Calculated properties

- dissociation of adsorbed (CH$_3$)$_3$CNH$_2$ into adsorbed CH$_3$C(CH$_2$)(CH$_3$)NH$_2$ and H on CH$_2$CHCH$_2$-precovered Ru(0001) (2.9 CH$_2$CHCH$_2$ per nm²), in-plane cell area 1.02 nm²: optB88-vdW//rev-vdW-DF2 (remark: the same calculation in rev-vdW-DF2 missed its lab check on clean surfaces' barriers) transition-state energy relative to the adsorbed reactant 0.85 eV, difference in gas-referenced transition-state energy between the covered and clean surfaces (covered − clean) 0.59 eV